Computed values

At the rev-vdW-DF2 on r2SCAN+rVV10 geometries level, the reaction Si-O + NH3 → Si-NH2 + H-O of one molecule with one Si-O bond in non-crystalline SiO$_2$ of normal mass density from a bond-switching simulation (at one 1.64 Å bond picked for a low product, with the attacked Si bonded to 4 O, and the leaving O to 2 Si at an angle of 143° to the bond) (remark: the same calculation in r2SCAN+rVV10 missed its lab check on reaction energies; the glass is a bond-switching model) shows a reaction energy relative to the gas-phase molecule and the pristine glass (negative = exothermic) of -0.25 eV. At the r2SCAN+rVV10//rev-vdW-DF2 level, Rh(cyclo-CCHCHCHCH)(C$_2$H$_4$)$_2$* → Rh(C$_2$H$_4$)$_2$* + cyclo-CCHCHCHCH* on Rh(211) (remark: this method puts whole depositions too far uphill; a pose with a barely broken bond is lower; the slab's lower magnetic state isn't used) shows a ΔE$_r$ (each adsorbed species calculated separately) of -0.22 eV. According to rev-vdW-DF2//r2SCAN+rVV10, the reaction Ru(dmbd)(CO)3 → Ru(dmbd)(CO)2* + CO* (Ru(dmbd)(CO)3 = tricarbonyl(2,3-dimethylbutadiene)ruthenium) at a full inhibitor layer of 3-hexyne (bound by hexyne → C6H9* + ½ H2; 2.8 per nm²) on TiN (100), bare (1.78 nm² cell) (remark: not checked against measurements; its electronic state is in doubt) has a reaction energy before product desorption, relative to the separated reactants of 0.88 eV. According to r2SCAN+rVV10//rev-vdW-DF2, bond cleavage in MoOBr$_4$* yielding MoOBr$_3$* and Br* on the Mo/N-terminated (001) facet of β-phase Mo$_2$N (remark: this method puts whole depositions too far uphill) has a ΔE$_r$ (each adsorbed species calculated separately) of -1.19 eV.